Calculated properties

crystal  space group  functional  VB1–VB2 splitting [eV]
Ba3Sr2Cl10  #166  r2SCAN+rVV10  0.09
KRhCdH6  #149  r²SCAN  0.00
Cu3GaAl2Se6  #5  r²SCAN  0.06
Dy2CF2  #164  r²SCAN  0.00
CaBi2B4O10  #2  r²SCAN  0.17
NaCaLaH6  #143  r²SCAN  0.00
TlCu3S2  C2/m  r²SCAN  0.06
Rb2PbHg2Se4  #12  r2SCAN+rVV10  0.57